Simulation summary

* Mg3Ir2RhSn3 (space group P-62m, #189): HSE06 cell volume per atom 17.7 Å³/atom
* Sr2TiSnO6 (space group I4/m, #87): LDA formation enthalpy -3.12 eV per atom